Computed values

According to HSE, OsSbP (Pmn21) has a computed band gap of 0.9 eV.
According to r²SCAN, LiMg$_2$TcN$_4$ (Pnma) has a heat of formation of -0.7 eV/atom.
According to a learned potential, which relaxed it where DFT didn't, NaCaBO$_3$ (P-62m) has a volume after relaxation with a machine-learning potential only of 12.46 A^3/atom, a ML-potential formation energy at its own relaxed geometry of -2.852 eV/atom and a ΔE$_{hull}$ from MLFF-only structural relaxation of 24 meV/atom.
According to anisotropic Eliashberg theory in PBEsol, RaAuH2 (I4/mcm) has a superconducting transition temperature from anisotropic Eliashberg theory of 4.2 K.
At the r²SCAN level, YCo$_2$Ge$_2$ (I4/mmm) shows a largest atomic magnetic moment of 0.92 μB, a magnetization of 0.00 T, an unsigned degree of spin polarisation at E$_F$ of 0.0 % and an energy change from FM to the most stable non-FM ordering of -30 meV per magnetic atom.
According to r²SCAN, HBO$_2$ (Cc) (remark: without LO-TO splitting) has a top zone-centre optical mode of 3229 cm⁻¹.
According to r2SCAN+rVV10, for the best-conducting or the mean polarisation, BaTh₂Se₄S₂ (Immm, No. 71) has a lowest plasmon energy (best-conducting or mean polarization) of 10.78 eV.
At the linear response in PBEsol level, LaIn3Te4 (Pm-3m) shows a total EPC strength of 0.69.
At the r²SCAN level, arsenopyrite-type RhP$_2$ (P2$_1$/c) shows a ρ of 6.04 g/cm^3, a decomposition energy (negative if stable) of -38 meV/atom and an energy of cohesion of 4.81 eV/atom. Experiment gives it a density of 6.053 g/cm³ (arsenopyrite, 298 K).
At the r²SCAN level, TlFeSe2 (C2/m) shows a computed minimum direct energy gap of 1.20 eV.
At the vdW-DF-cx level, Tl$_2$SnF$_4$ (Fmm2) shows a heat of formation of -1.9 eV/atom.
According to HSE, AcGaTeO$_6$ (P312) has a computed band gap of 4.8 eV.